{"compound": "F₁₄Sb₂Xe", "space_group": "#2", "method": "r²SCAN+rVV10", "electron density of states mass [m_e]": 8.4, "effective density of conduction states at 300 K [per cm³]": 6.1e+20, "distance to the next conduction band [eV]": 0.05, "hole mass [m_e]": 39, "hole density of states mass [m_e]": 19, "effective density of valence states at 300 K [per cm³]": 2.1e+21}
{"compound": "H₅OsSc", "space_group": "#63", "method": "r2SCAN", "electron density of states mass [m_e]": 2.9, "effective density of conduction states at 300 K [per cm³]": 1.2e+20, "distance to the next conduction band [eV]": 0.24, "hole mass [m_e]": 1.2, "hole density of states mass [m_e]": 6.6, "effective density of valence states at 300 K [per cm³]": 4.3e+20}
{"compound": "K2ZnCr2O8·2H2O", "space_group": "C2/c", "method": "r2SCAN", "electron density of states mass [m_e]": 8.9, "effective density of conduction states at 300 K [per cm³]": 6.7e+20, "distance to the next conduction band [eV]": 0.00, "hole mass [m_e]": 10, "hole density of states mass [m_e]": 8.0, "effective density of valence states at 300 K [per cm³]": 5.7e+20}
{"compound": "NpRb₃S₆Sc₂", "space_group": "#12", "method": "r²SCAN+rVV10", "electron density of states mass [m_e]": 1.2, "effective density of conduction states at 300 K [per cm³]": 3.3e+19, "distance to the next conduction band of its spin [eV]": 0.04, "hole mass [m_e]": 14, "hole density of states mass [m_e]": 10, "effective density of valence states at 300 K [per cm³]": 7.9e+20}